DFT results

amorphous Zr2Al2O7, reaction Zr-O + H2 → Zr-H + H-O of one molecule with one Zr-O bond, at one 2.23 Å bond picked for a low transition state, with the attacked Zr bonded to 7 O, and the leaving O to 3 Zr at angles of 87° and 146° to the bond, in the product | r2SCAN+rVV10 (remark: a learned potential made the glass; other bonds change too) | partial charge of the attacked zirconium from Bader analysis 2.56 e | Bader effective charge of the departing O atom -1.35 e | partial charge (Bader) on the attacking H of the molecule -0.56 e | partial charge (Bader) on the transferred H 0.64 e